crystal  space group  system  functional  a-axis lattice constant [Å]  length of lattice vector c [Å]  average of the 4 shortest interatomic distances from the doping site [Å]  relative change in volume per atom [%]
trigonal ordered Cd0.5Zn0.5Se  P3m1  point defect Cl_Se (next to 1 Cd and 3 Zn), 25% Cl substitution  PBEsol  4.232  6.721  2.581  3.831